DFT results

Formula; Symmetry; System; Method; Surface formation energy [J m-2]
ZrNi2(331) surface; Fd-3m, No. 227; non-spin-polarized; DFT (r2SCAN); 2.1